Relaxed structures from a DFT study of MoO2Br2 adsorbed on Mo(321) precovered with 10.8 O per nm²

They can include metastable forms and reference structures, such as a clean host or a free molecule. Learned potentials proposed many of the starting structures, and made any amorphous part.

A slab (Br2Mo67O14), relaxed in rev-vdW-DF2 with the first 30 atoms held:
83
Lattice="9.9571 0 0 -1.9914 11.1768 0 0 0 25" pbc="T T F"
Mo 0 0 6
Mo 7.966 1.863 6
Mo 5.974 3.726 6
Mo 3.983 5.588 6
Mo 1.991 7.451 6
Mo 0 9.314 6
Mo 2.987 0.532 6.841
Mo 0.996 2.395 6.841
Mo 8.961 4.258 6.841
Mo 6.97 6.121 6.841
Mo 4.978 7.983 6.841
Mo 2.987 9.846 6.841
Mo 5.974 1.065 7.683
Mo 3.983 2.927 7.683
Mo 1.991 4.79 7.683
Mo 0 6.653 7.683
Mo 7.966 8.516 7.683
Mo 5.974 10.379 7.683
Mo 8.961 1.597 8.525
Mo 6.97 3.46 8.525
Mo 4.978 5.322 8.525
Mo 2.987 7.185 8.525
Mo 0.996 9.048 8.525
Mo -0.996 10.911 8.525
Mo 3.983 0.266 9.366
Mo 1.991 2.129 9.366
Mo 0 3.992 9.366
Mo 7.966 5.854 9.366
Mo 5.974 7.717 9.366
Mo 3.983 9.58 9.366
Mo 6.956 0.815 10.185
Mo 4.964 2.68 10.203
Mo 2.986 4.527 10.18
Mo 1.013 6.385 10.21
Mo -0.99 8.252 10.18
Mo 6.952 10.121 10.187
Mo 7.958 3.189 11.047
Mo 0.007 10.638 11.039
Mo -0.001 1.323 11.053
Mo 5.981 5.08 11.068
Mo 3.998 6.916 11.081
Mo 2.011 8.764 11.078
Mo 4.963 0.037 11.904
Mo 2.964 1.886 11.907
Mo 0.975 3.721 11.903
Mo -0.992 5.595 11.901
Mo 6.982 7.496 11.905
Mo 4.96 9.358 11.938
Mo 7.959 0.536 12.723
Mo 4.009 4.286 12.744
Mo 0.013 7.939 12.723
Mo 8.005 9.823 12.707
Mo 6.002 2.415 12.752
Mo 2.059 6.05 12.771
Mo 0.927 1.148 13.626
Mo 8.881 3.02 13.631
Mo 7.042 4.976 13.61
Mo 5.028 6.824 13.632
Mo 2.951 8.619 13.617
Mo 0.959 10.476 13.596
O 1.27 7.25 14.209
O -0.694 9.128 14.213
O 7.222 10.963 14.226
O 7.184 1.638 14.254
Mo 3.784 1.849 14.359
O 5.155 3.534 14.359
Mo 1.631 3.628 14.47
Mo -0.221 5.661 14.512
Mo 3.767 11.167 14.514
Mo 7.811 7.525 14.552
Mo 5.903 9.468 14.608
O 2.371 0.592 15.009
O 6.411 6.197 15.044
O 2.31 9.908 15.03
O 0.205 2.339 15.08
O 8.329 4.324 15.057
Mo 3.625 4.931 15.25
O 3.159 3.066 15.803
O -0.928 6.843 15.855
O 6.994 8.697 15.91
O 4.898 10.543 15.89
Br 3.915 7.417 15.966
Br 1.386 5.151 16.645

A slab (Br2Mo67O14), relaxed in rev-vdW-DF2 with the first 30 atoms held:
83
Lattice="9.9571 0 0 -1.9914 11.1768 0 0 0 25" pbc="T T F"
Mo 0 0 6
Mo 7.966 1.863 6
Mo 5.974 3.726 6
Mo 3.983 5.588 6
Mo 1.991 7.451 6
Mo 0 9.314 6
Mo 2.987 0.532 6.841
Mo 0.996 2.395 6.841
Mo 8.961 4.258 6.841
Mo 6.97 6.121 6.841
Mo 4.978 7.983 6.841
Mo 2.987 9.846 6.841
Mo 5.974 1.065 7.683
Mo 3.983 2.927 7.683
Mo 1.991 4.79 7.683
Mo 0 6.653 7.683
Mo 7.966 8.516 7.683
Mo 5.974 10.379 7.683
Mo 8.961 1.597 8.525
Mo 6.97 3.46 8.525
Mo 4.978 5.322 8.525
Mo 2.987 7.185 8.525
Mo 0.996 9.048 8.525
Mo -0.996 10.911 8.525
Mo 3.983 0.266 9.366
Mo 1.991 2.129 9.366
Mo 0 3.992 9.366
Mo 7.966 5.854 9.366
Mo 5.974 7.717 9.366
Mo 3.983 9.58 9.366
Mo 6.949 0.809 10.201
Mo 4.961 2.682 10.213
Mo 2.986 4.533 10.181
Mo 1.017 6.385 10.2
Mo -0.982 8.257 10.17
Mo 6.952 10.115 10.189
Mo 7.95 3.177 11.046
Mo 0.005 10.647 11.05
Mo -0.011 1.329 11.052
Mo 5.976 5.069 11.061
Mo 4.014 6.91 11.075
Mo 2.027 8.768 11.077
Mo 4.957 0.042 11.902
Mo 2.947 1.899 11.93
Mo 0.967 3.729 11.908
Mo 8.955 5.589 11.871
Mo 6.995 7.474 11.883
Mo 4.969 9.35 11.993
Mo 7.968 0.515 12.732
Mo 0.046 7.954 12.684
Mo 8.032 9.826 12.69
Mo 5.959 2.402 12.792
Mo 4.004 4.293 12.764
Mo 2.058 6.051 12.782
Mo 0.913 1.155 13.615
Mo 8.848 3.027 13.636
Mo 6.96 4.918 13.611
Mo 2.976 8.592 13.567
Mo 0.974 10.493 13.606
Mo 5.039 6.842 13.655
O 7.207 1.643 14.248
O 1.163 7.168 14.232
O -0.687 9.08 14.205
O 7.257 10.954 14.239
O 5.193 3.647 14.381
Mo -0.243 5.616 14.369
Mo 7.837 7.507 14.403
Mo 5.707 0.009 14.487
Mo 3.77 1.844 14.539
Mo 1.638 3.601 14.464
Mo 5.943 9.524 14.717
O 2.313 0.575 15.028
O 6.456 6.211 15.028
O 2.325 9.837 14.997
O 0.183 2.339 15.074
O 8.314 4.365 15.056
Mo 3.578 4.971 15.255
O 4.971 1.194 15.845
O 7.146 8.606 15.838
O 3.102 3.167 15.894
O 4.934 10.417 15.931
Br 3.908 7.393 16.01
Br 1.19 5.216 16.593

A slab (Br2Mo67O14), relaxed in rev-vdW-DF2 with the first 30 atoms held:
83
Lattice="9.9571 0 0 -1.9914 11.1768 0 0 0 25" pbc="T T F"
Mo 0 0 6
Mo 7.966 1.863 6
Mo 5.974 3.726 6
Mo 3.983 5.588 6
Mo 1.991 7.451 6
Mo 0 9.314 6
Mo 2.987 0.532 6.841
Mo 0.996 2.395 6.841
Mo 8.961 4.258 6.841
Mo 6.97 6.121 6.841
Mo 4.978 7.983 6.841
Mo 2.987 9.846 6.841
Mo 5.974 1.065 7.683
Mo 3.983 2.927 7.683
Mo 1.991 4.79 7.683
Mo 0 6.653 7.683
Mo 7.966 8.516 7.683
Mo 5.974 10.379 7.683
Mo 8.961 1.597 8.525
Mo 6.97 3.46 8.525
Mo 4.978 5.322 8.525
Mo 2.987 7.185 8.525
Mo 0.996 9.048 8.525
Mo -0.996 10.911 8.525
Mo 3.983 0.266 9.366
Mo 1.991 2.129 9.366
Mo 0 3.992 9.366
Mo 7.966 5.854 9.366
Mo 5.974 7.717 9.366
Mo 3.983 9.58 9.366
Mo 6.948 0.817 10.196
Mo 4.963 2.683 10.216
Mo 2.983 4.528 10.181
Mo 1.016 6.386 10.207
Mo -0.982 8.253 10.172
Mo 6.953 10.119 10.178
Mo -0.011 1.333 11.048
Mo 0.017 10.646 11.043
Mo 7.946 3.186 11.052
Mo 5.974 5.079 11.074
Mo 4.005 6.907 11.075
Mo 2.012 8.762 11.084
Mo 4.962 0.051 11.934
Mo 2.947 1.897 11.924
Mo 0.971 3.721 11.904
Mo -0.991 5.579 11.878
Mo 6.994 7.494 11.903
Mo 4.963 9.352 11.921
Mo 7.98 0.532 12.719
Mo -0.014 7.924 12.727
Mo 8.055 9.85 12.663
Mo 5.979 2.406 12.796
Mo 3.993 4.281 12.764
Mo 2.05 6.049 12.772
Mo 0.921 1.155 13.62
Mo 8.863 3.024 13.64
Mo 7.043 5.018 13.616
Mo 5.007 6.827 13.643
Mo 2.926 8.556 13.579
Mo 0.972 10.5 13.611
O 7.222 1.645 14.25
O 1.229 7.229 14.222
O -0.714 9.131 14.206
O 7.26 10.939 14.213
O 5.135 3.58 14.379
Mo 5.869 9.469 14.442
Mo 3.773 1.84 14.508
Mo 1.633 3.615 14.481
Mo -0.238 5.671 14.472
Mo 7.785 7.573 14.535
Mo 3.733 11.147 14.538
O 2.311 0.572 15.033
O 2.313 9.829 15.016
O 0.188 2.335 15.082
O 8.313 4.345 15.058
O 6.409 6.251 15.054
Mo 3.593 4.934 15.272
O 4.982 1.151 15.836
O -1.011 6.898 15.816
O 3.095 3.112 15.888
O 5.02 10.275 15.851
Br 3.891 7.373 15.992
Br 1.292 5.155 16.623

A slab (Br2Mo67O14), relaxed in rev-vdW-DF2 with the first 30 atoms held:
83
Lattice="9.9571 0 0 -1.9914 11.1768 0 0 0 25" pbc="T T F"
Mo 0 0 6
Mo 7.966 1.863 6
Mo 5.974 3.726 6
Mo 3.983 5.588 6
Mo 1.991 7.451 6
Mo 0 9.314 6
Mo 2.987 0.532 6.841
Mo 0.996 2.395 6.841
Mo 8.961 4.258 6.841
Mo 6.97 6.121 6.841
Mo 4.978 7.983 6.841
Mo 2.987 9.846 6.841
Mo 5.974 1.065 7.683
Mo 3.983 2.927 7.683
Mo 1.991 4.79 7.683
Mo 0 6.653 7.683
Mo 7.966 8.516 7.683
Mo 5.974 10.379 7.683
Mo 8.961 1.597 8.525
Mo 6.97 3.46 8.525
Mo 4.978 5.322 8.525
Mo 2.987 7.185 8.525
Mo 0.996 9.048 8.525
Mo -0.996 10.911 8.525
Mo 3.983 0.266 9.366
Mo 1.991 2.129 9.366
Mo 0 3.992 9.366
Mo 7.966 5.854 9.366
Mo 5.974 7.717 9.366
Mo 3.983 9.58 9.366
Mo 6.951 0.817 10.184
Mo 4.963 2.679 10.218
Mo 2.985 4.528 10.179
Mo 1.007 6.386 10.21
Mo -0.991 8.254 10.185
Mo 6.958 10.12 10.175
Mo -0.001 1.325 11.044
Mo 7.955 3.193 11.05
Mo 5.98 5.078 11.069
Mo 3.993 6.905 11.065
Mo 2.006 8.761 11.081
Mo 0.017 10.642 11.053
Mo 4.976 0.038 11.927
Mo 2.955 1.897 11.934
Mo 0.973 3.724 11.9
Mo -0.991 5.596 11.896
Mo 6.977 7.491 11.902
Mo 4.964 9.34 11.899
Mo 7.992 0.548 12.687
Mo -0.007 7.944 12.736
Mo 7.991 9.825 12.704
Mo 5.993 2.421 12.776
Mo 4.001 4.28 12.75
Mo 2.055 6.055 12.774
Mo 0.93 1.154 13.613
Mo 8.891 3.025 13.631
Mo 7.021 4.971 13.629
Mo 5.021 6.817 13.622
Mo 2.971 8.582 13.592
Mo 0.964 10.48 13.612
O 7.203 1.599 14.24
O 1.238 7.236 14.218
O -0.717 9.133 14.229
O 7.191 10.954 14.216
O 5.209 3.638 14.352
Mo 3.785 11.145 14.418
Mo 3.802 1.839 14.525
Mo 1.67 3.628 14.468
Mo -0.231 5.653 14.481
Mo 5.891 9.431 14.536
Mo 7.8 7.531 14.594
O 2.334 0.584 15.029
O 2.346 9.866 15
O 0.225 2.348 15.072
O 8.325 4.321 15.062
O 6.393 6.201 15.063
Mo 3.626 4.984 15.254
O 5.056 1.133 15.772
O 3.153 3.141 15.86
O -0.969 6.834 15.855
O 6.875 8.746 15.923
Br 3.922 7.467 15.968
Br 1.361 5.188 16.618

A slab (Mo66O12), relaxed in rev-vdW-DF2 with the first 30 atoms held:
78
Lattice="9.9571 0 0 -1.9914 11.1768 0 0 0 25" pbc="T T F"
Mo 0 0 6
Mo 7.966 1.863 6
Mo 5.974 3.726 6
Mo 3.983 5.588 6
Mo 1.991 7.451 6
Mo 0 9.314 6
Mo 2.987 0.532 6.841
Mo 0.996 2.395 6.841
Mo 8.961 4.258 6.841
Mo 6.97 6.121 6.841
Mo 4.978 7.983 6.841
Mo 2.987 9.846 6.841
Mo 5.974 1.065 7.683
Mo 3.983 2.927 7.683
Mo 1.991 4.79 7.683
Mo 0 6.653 7.683
Mo 7.966 8.516 7.683
Mo 5.974 10.379 7.683
Mo 8.961 1.597 8.525
Mo 6.97 3.46 8.525
Mo 4.978 5.322 8.525
Mo 2.987 7.185 8.525
Mo 0.996 9.048 8.525
Mo -0.996 10.911 8.525
Mo 3.983 0.266 9.366
Mo 1.991 2.129 9.366
Mo 0 3.992 9.366
Mo 7.966 5.854 9.366
Mo 5.974 7.717 9.366
Mo 3.983 9.58 9.366
Mo 6.952 0.809 10.202
Mo 4.974 2.672 10.206
Mo 3.012 4.521 10.198
Mo 1.026 6.383 10.203
Mo -0.973 8.248 10.187
Mo 6.955 10.105 10.2
Mo -0.009 1.318 11.044
Mo 4.022 6.928 11.045
Mo 7.963 3.173 11.055
Mo 5.972 5.046 11.068
Mo 2.033 8.781 11.088
Mo 0.005 10.649 11.069
Mo 4.964 0.047 11.91
Mo 2.959 1.881 11.911
Mo 0.978 3.71 11.9
Mo -0.988 5.582 11.906
Mo 6.978 7.462 11.909
Mo 4.973 9.358 11.961
Mo 7.953 0.514 12.748
Mo 2.105 6.043 12.713
Mo 0.077 7.961 12.698
Mo 8.025 9.819 12.711
Mo 5.96 2.44 12.79
Mo 4.024 4.265 12.775
Mo 0.891 1.144 13.61
Mo 8.834 2.999 13.629
Mo 6.975 4.91 13.575
Mo 5.026 6.769 13.564
Mo 3.007 8.547 13.567
Mo 0.963 10.478 13.624
O 1.273 7.114 14.247
O -0.688 9.06 14.225
O 7.233 10.956 14.238
O 7.188 1.65 14.278
Mo 1.81 3.534 14.261
Mo -0.151 5.605 14.305
Mo 7.824 7.487 14.43
Mo 5.734 0.019 14.485
Mo 3.699 1.77 14.577
Mo 5.877 9.449 14.653
O 2.215 0.528 15.048
O 0.3 2.463 15.036
O 8.394 4.406 15.012
O 6.364 6.204 14.977
O 2.378 9.81 14.993
O 4.933 1.372 15.842
O 7.057 8.559 15.828
O 4.92 10.38 15.899
